F on O's site in amorphous InGaZnO4, at an O site originally bonded to Ga at 1.89 Å, Zn at 2.07 Å, In at 2.13 Å, Zn at 2.15 Å by HSE06 (relaxed in HSE06) (remark: a learned potential made the glass; not checked against measurements; one site in one model) -> energy of the oxygen vacancy filling reaction with half a molecule of F2 (defect charge 0 unfilled and +1 filled, Fermi level at the conduction band minimum, negative if favoured) -4.29 eV